r2SCAN+rVV10 gives a CuInP2S6-type monolayer of CuYP2S6 (relaxed from a polar start, dipole pointing up) (remark: not checked against measurements; another form is lower than the polar one) a shortest yttrium–sulfur distance for 6-coordinate yttrium of 2.70 angstrom, a longest Y–S bond distance at the 6-coordinate Y site of 2.81 angstrom and a Cu–S distance at Cu with 3 neighbours of 2.25 angstrom.